First-principles data

When the dissociative attachment process e + TiOCl → Cl⁻ + TiO in the gas phase is calculated with CCSD(T)//ωB97X-D3(BJ) (remark: not checked against measurements; some of this molecule's thresholds have a large triples correction), the thermochemical threshold at 0 K is 1.11 eV.
We ran CCSD(T)//ωB97X-D3(BJ) on the dissociative attachment process e + Ti(SiH3)Cl3 → Cl⁻ + Ti(SiH3)Cl2 in the gas phase (remark: not checked against measurements; some of this molecule's thresholds have a large triples correction) and found that its thermochemical threshold at 0 K is 0.92 eV.
When the gas-phase dissociative ionization e⁻ + SnMe2Et → SnMeEt + CH3⁺ + 2 e⁻ is calculated with PBE0-D3(BJ)//ωB97X-D3(BJ) (remark: not checked against measurements), the thermochemical threshold at 0 K is 11.69 eV.
When the gas-phase dissociative electron attachment e⁻ + Sn(CH2Ph)Cl3 → SnCl3⁻ + CH2Ph is calculated with B2GP-PLYP-D3(BJ)//ωB97X-D3(BJ) (remark: not checked against measurements; spin-contaminated), the thermochemical threshold at 0 K is -1.54 eV.